At the DFT (r2SCAN) level, Pb2Bi2Fe2ZrTiO12 (C2) (remark: not the ground state) shows a mean interatomic distance between titanium and its 5 nearest neighbouring atoms of 1.928 angstrom and a mean interatomic distance between zirconium and its 5 nearest neighbouring atoms of 2.046 angstrom.